First-principles data

Within PET-OMat, ZrVF6 [Fm-3m] (temperature: 800) is found to have a CTE anisotropy Δα (max − min over a, b and c) between 300 K and 800 K, from MD using a universal MLIP of 0.0 ppm/K.